Simulation summary

BaBi3Fe3TiO12 [R3] by r2SCAN+U => free path beyond which half of the heat is carried at 300 K by the Boltzmann equation in r2SCAN+U 27.9 nm, share of the heat-carrying phonons' scattering that is by four-phonon collisions at 300 K by the Boltzmann equation in r2SCAN+U 24.7 %